Simulation summary

crystal & symmetry & system & functional & specific surface energy [J m⁻²] \\
\hline
ordered NaIn$_{0.5}$Al$_{0.5}$Te$_2$(102) surface & I$\bar{4}$ & - & r²SCAN & 0.3 \\
MoPd$_3$(021) surface & Pmmn & - & r²SCAN & 2.0 \\
monoclinic barium orthotitanate(001) surface & - & - & r2SCAN+rVV10 & 0.8 \\
brannerite-type MgV2O6 & C2/m & (20-1) surface & r²SCAN & 0.8 \\